Calculated properties

vdW-DF-cx run on BaSrRu2O6 (barium strontium ruthenium oxide) (Amm2), [001] axis strained uniaxially by +1% finished: average volume per atom = 13 Å^3/atom
MACE-MPA-0 (machine-learned potential) run on intermetallic RuMo4 (I4/mmm), under an applied pressure of 3 GPa finished: average volume per atom = 15 Å^3/atom
DFT (PBE) run on skutterudite NiSb3, biaxial ε∥ = -0.5%, (110) plane finished: average volume per atom = 25 Å^3/atom
PET-OMat-S+D3(BJ) (machine-learned potential) run on Rb2PbSnI6 (P4/mmm) finished: average volume per atom = 48 Å^3/atom